Ag4C2S5O (space group P1); DFT-PBEsol (remark: doubtful: the cell and its end members may not have kept one structure); ΔE_mix vs. P21/m Ag2CO3 and P21/m Ag2CS3: -9.414 meV per atom